MgAlSi(112) slab (Pnma, no. 62); r2SCAN meta-GGA; electron work function 3.96 eV
CsSrI3 (Cmcm, no. 63); HSE06, on the structure from r²SCAN+rVV10; ε∞ (HSE06) 3.18